- (1 1 0) VGeO4 surface (I41md), 4.4 Å film: HSE mean NN distance 1.782 Å, slab thickness between the outermost nuclei 4.027 Å, shortest interatomic distance 1.755 Å
- Na3NbSe4 (I-43m): GGA-PBEsol directionally averaged hole effective mass (harmonic mean) 0.605 m_0, modulus of rigidity (Hill average) 3.23 GPa, Hill-averaged Young's modulus 9.25 GPa, elastic constant C11 41.76 GPa, elastic constant C12 13.22 GPa
- ScSb5Se3Te6 (P1), neutral scandium-on-antimony antisite defect (Sc_Sb) (site 2 of 5), 30-atom cell: r2SCAN+D3(BJ) computed largest energy gap near the Fermi level 0.903 eV, computed energy gap between occupied and unoccupied states 0.903 eV
- Al2Ga2N3P (R3m): GGA-PBEsol wavenumber of the lowest-lying optical phonon at the Brillouin zone centre (negative if imaginary) 73.30 cm-1
- CrAl12 intermetallic (Im-3): GGA-PBEsol wavenumber of the lowest-lying optical phonon at the Brillouin zone centre (negative if imaginary) 154.3 cm-1
- NaMo6Se8 (sodium molybdenum selenide) (R-3), neutral vacant molybdenum site (Va_Mo), 30-atom cell: r²SCAN average DOS within approximately ±0.4 eV of the Fermi level 0.465 states/eV per atom
- Ta4Mo5 intermetallic (I4/mmm), (1 1 0) slab, 6.8 Å film: r²SCAN mean NN distance 2.713 Å, slab thickness between the outermost nuclei 4.399 Å, shortest interatomic distance 2.697 Å
- Ti3Ru2Cu intermetallic (P4/mmm), neutral titanium-on-ruthenium antisite defect (Ti_Ru), 24-atom cell, from the pure elements: HSE (remark: doubtful: it includes the strain energy of another functional's geometry) E_form 2.87 eV
- Mn3Sn2 intermetallic, thin (10-11)-oriented layer, about 9 Å thick, with Si for the outermost Sn: GGA-PBEsol (remark: doubtful) E_vac − EF 4.61 eV
- LaPd4ZnAl2 intermetallic (R-3m), neutral lanthanum-on-aluminum antisite defect (La_Al), 32-atom cell: r²SCAN average DOS within approximately ±0.4 eV of the Fermi level 0.428 states/eV per atom
- Cs2K2HgAs2 (cesium potassium mercury arsenide) (R-3m), neutral vacant arsenic site (Va_As), 28-atom cell, from the pure elements: r²SCAN E_form 2.28 eV
- Ti2VMoC4 (titanium vanadium molybdenum carbide) (R3m), (11-20) slab, 7.5 Å film: HSE E_vac − EF 3.97 eV
- PdAl3 intermetallic (Pnma): r2SCAN+SOC average DOS within approximately ±0.4 eV of the Fermi level 0.263 states/eV per atom
- BaCuSn3 (I4mm), (100) surface, 7.3 Å film: r²SCAN E_vac − EF 3.74 eV
- Ti4VGa5 intermetallic (P4/mmm), (1 1 0) slab, 5.8 Å film: GGA-PBEsol surface formation energy 1.69 J m-2
- Sc2RhPd intermetallic (P4/mmm), (1 1 0) slab, 4.5 Å film: vdW-DF-cx (remark: doubtful: it includes the strain energy of another functional's geometry) surface formation energy 1.67 J m-2
- InGa3As4 (indium gallium arsenide) (Pm-3m): MS-B86bl heat of formation 0.02 eV/atom
- KTi2F7 (potassium titanium fluoride) (Cmmm), neutral titanium self-interstitial (Ti_i), 30-atom cell, from the pure elements: r²SCAN (remark: doubtful: the cell may not be fully relaxed) E_form 1.74 eV
- Ni4Cu3Al intermetallic (Pmm2): PBEsol+DMFT largest persistent d-electron local moment in the paramagnet 0.168 Bohr magnetons, maximum instantaneous local moment of a d shell 1.001 Bohr magnetons
- GaTaO4 (gallium tantalum oxide) (C2/m), (1 0 0) slab, 6.0 Å film: HSE computed smallest direct gap 3.269 eV
- Mg3RuRh2Sn3 intermetallic (P-62m), (10-10) slab, 13.0 Å film: rMS-RPBEl E_vac − EF 4.11 eV
- Cu2HgGeS2Se2 (C2), Bi substituting for Se, 1 in 8: vdW-DF3-opt2 (remark: doubtful: it includes the strain energy of another functional's geometry) energy of substitution 1.28 eV
- TaSi3C4 (Amm2), neutral vacant tantalum site (Va_Ta), 32-atom cell: vdW-DF-cx average DOS within approximately ±0.4 eV of the Fermi level 0.097 states/eV per atom
- 3R beta-CuCNS (R3m), substitutional selenium impurity at the carbon site (Se_C), 12.5% Se: CAM-B3LYP (remark: doubtful) computed largest energy gap near the Fermi level 3.945 eV; vs experimental value: CuCNS (β, R3m): optical gap 3.6 eV (p-type, absorption edge at 345 nm, diffuse reflectance)
- pyrite IrO2, substitutional titanium impurity at the iridium site (Ti_Ir), 1 in 16: BEEF-vdW average DOS within approximately ±0.4 eV of the Fermi level 0.581 states/eV per atom
- BaMgSi (barium magnesium silicide) (Pnma), (0 1 0) slab, 11.9 Å film: GGA-PBEsol surface formation energy 0.82 J m-2
- Cd7S2Te5 (R3m), neutral vacant cadmium site (Va_Cd) (site 3 of 7), 42-atom cell: r2SCAN+D3(BJ)-ATM (remark: doubtful) computed largest energy gap near the Fermi level 0.414 eV
- PdPt5Cu4 intermetallic (P2/m): GGA-PBEsol average DOS within approximately ±0.4 eV of the Fermi level 0.818 states/eV per atom, energy of mixing ΔE_mix (reference states: Pt3Cu2 and Pd3Cu2, both in space group R-3m) -17.29 meV per atom
- ZrSn4S10 (zirconium tin sulfide) (C2/m): r2SCAN+D3(BJ) V/N 23.1 Å3/atom
- BeAs2 (beryllium arsenide) (P21/c): MS2 computed smallest direct gap 1.181 eV
- W8Ru intermetallic (I4/mmm), (1 1 0) slab, 13.3 Å film: r²SCAN E_vac − EF 5.06 eV
- Al3InPAs3 (P3m1): HSE computed largest energy gap near the Fermi level 1.775 eV, computed energy gap between occupied and unoccupied states 1.775 eV